formula  case  functional  remark  ΔVL on adsorption with respect to the adsorbate-free substrate [eV]
α-cristobalite SiO2(101) with 4.9 single silanols per nm²  adsorbed product of the step O-SiMe2Cl* + O3 → O-SiMeCl(OOOMe)* (earlier: SiMe2Cl2 binds at O-H and loses Cl as HCl), coverage 0.61 per nm²  r2SCAN on r2SCAN+rVV10 geometries  the product may have lower forms  -0.19
a-InGaZnO4 functionalized with OH at 6.9 groups/nm²  adsorbed product of the step O-H* + O-Zr(C5H5)(NMe2)2* → (O)2Zr(C5H5)(NMe2)* + HNMe2 (earlier: ZrCp(NMe2)3 binds at O-H and loses NMe2 as HNMe2), surface concentration Γ = 0.86 nm⁻²  r2SCAN on r2SCAN+rVV10 geometries  one small patch, and a learned potential made the glass; the surface is metastable, as it has a lower form; the product may have lower forms  -0.58
HfO2(-111) (monoclinic, hydroxylated, 2.3 terminal OH nm⁻² + 2.3 bridging OH nm⁻²)  intact adsorbed HCHO, surface concentration Γ = 0.76 nm⁻²  r2SCAN on r2SCAN+rVV10 geometries  a bond of the surface opens  0.05
Ge(100)-(2×1), with one H on each dimer atom  adsorbed product of the step Ge-H* + Ta(NMe2)5 → Ge-Ta(NMe2)4* + HNMe2, coverage 0.78 per nm²  r2SCAN on r2SCAN+rVV10 geometries  the product may have lower forms  -1.42
Si0.5Ge0.5(100) surface with OH bound to the Si atom and H to the Ge atom of each dimer, on alternating sides of the row  intact adsorbed Hf(NMe2)4, surface concentration Γ = 0.82 nm⁻²  r2SCAN on r2SCAN+rVV10 geometries  one random arrangement of the alloy; at best metastable, as a reacted form is lower  -0.45
Y2O3(111) (bixbyite, fluorinated, bridging F at 3.1 nm⁻²)  reacted EtSH (split into C2H5S (on Y) and H (on O)), surface concentration Γ = 0.52 nm⁻²  r2SCAN on r2SCAN+rVV10 geometries  other products may be lower  -0.07
hydroxylated monoclinic ZrO2(-111), with 4.5 bridging OH per nm²  intact adsorbed Si(OEt)4, coverage 0.75 per nm²  r2SCAN on r2SCAN+rVV10 geometries  a bond of the surface opens  -0.76
bare GaAs (110) substrate  intact adsorbed AlMe2(OiPr), surface concentration Γ = 0.74 nm⁻²  r2SCAN on r2SCAN+rVV10 geometries  -  -0.41